DFT results

We ran r2SCAN meta-GGA on Ca2Ni5Cu12 (R-3m) and found that its ΔEf is -0.06 eV atom⁻¹. When SrCaGe (strontium calcium germanide) (Pnma, no. 62) is calculated with r2SCAN meta-GGA, the ΔEf is -0.73 eV atom⁻¹. When InAsO3 (Pnma, no. 62) is calculated with r2SCAN meta-GGA, the ΔEf is -1.51 eV atom⁻¹. When CaCo2Mn2O8 (calcium cobalt manganese oxide) (Imm2, no. 44) is calculated with r2SCAN+U, the ΔEf is -1.76 eV atom⁻¹. In experiments on Al4C3 (R-3m), the formation enthalpy is -208.8 kJ/mol, or -0.30915 eV/atom (298 K). When rhombohedral Al4C3 (R-3m) is calculated with PBE0, the ΔEf is -0.19 eV atom⁻¹. When CdZnTe2 (cadmium zinc telluride) (R3m, no. 160) is calculated with r2SCAN+rVV10, the ΔEf is -0.51 eV atom⁻¹. When Fe6CoSi (iron cobalt silicide) (R-3m, no. 166) is calculated with r2SCAN meta-GGA, the ΔEf is -0.16 eV atom⁻¹. When Cu3GaS4 (copper gallium sulfide) (I-42m, no. 121) is calculated with r2SCAN meta-GGA, the ΔEf is -0.51 eV atom⁻¹. When LiNiTiO4 (lithium nickel titanium oxide) (Imma, no. 74) is calculated with r2SCAN+U, the ΔEf is -2.26 eV atom⁻¹. When Ho2MgGe2 (P4/mbm) is calculated with r2SCAN meta-GGA, the ΔEf is -0.88 eV atom⁻¹. We ran r2SCAN+D4 on Sb2Se (P-3m1, no. 164) and found that its ΔEf is -0.14 eV atom⁻¹. When TaCu3Se2S2 (Cmm2, no. 35) is calculated with r2SCAN meta-GGA, the ΔEf is -0.66 eV atom⁻¹. We ran r2SCAN meta-GGA on V5Si3N (P63/mcm, no. 193) and found that its ΔEf is -0.78 eV atom⁻¹. We ran HSE06+D3 on RbIO3 (R3m) and found that its ΔEf is -0.97 eV atom⁻¹. We ran r2SCAN meta-GGA on AgMgGaTe3 (I-42d) and found that its ΔEf is -0.56 eV atom⁻¹. When Pt3Bi2S2 (platinum bismuth sulfide) (I213, no. 199) is calculated with DFT (PBEsol), the ΔEf is -0.35 eV atom⁻¹. We ran HSEsol on In2SnSe (I-42d) and found that its ΔEf is -0.26 eV atom⁻¹. When Li3Ni5O10 (lithium nickel oxide) (P-1, no. 2) is calculated with r2SCAN+U, the ΔEf is -1.25 eV atom⁻¹. When La2SnAs (Cmcm) is calculated with r2SCAN+rVV10, the ΔEf is -1.37 eV atom⁻¹. When Sc3Cu4Si4 (Immm) is calculated with DFT (PBEsol), the ΔEf is -0.69 eV atom⁻¹. When SrFe2As2 (I4/mmm) is calculated with r2SCAN meta-GGA, the ΔEf is -0.64 eV atom⁻¹. When intermetallic Sc3Mg2Tc (P-3m1, no. 164) is calculated with revTPSS, the ΔEf is -0.04 eV atom⁻¹. We ran HSE06 hybrid DFT on Hg2CdS3 (mercury cadmium sulfide) (Imm2, no. 44) and found that its ΔEf is -0.42 eV atom⁻¹. We ran r2SCAN meta-GGA on Pd3Te8 (R-3) and found that its ΔEf is -0.23 eV atom⁻¹.